{"compound": "amorphous InGaZnO4 generated with a cooling rate of 270 K/ps", "system": "O atom (neighbours Ga at 1.96 Å (which has 4 O), Zn at 2.04 Å (4 O), Zn at 2.05 Å (4 O), In at 2.12 Å (5 O); 2.32 Å from the defect) at an O vacancy (charge +2; the missing O was bonded to 2 In and 1 Zn; nearest metals Zn at 2.0 Å, In at 2.5 Å, In at 2.6 Å, Zn at 2.8 Å and Zn at 3.0 Å)", "method": "HSE06 on r2SCAN geometries", "remark": "such values missed their lab check; a learned potential made the glass; includes a lasting rearrangement of the glass", "¹⁷O C_Q [MHz]": -2.24, "EFG asymmetry parameter η": 0.48}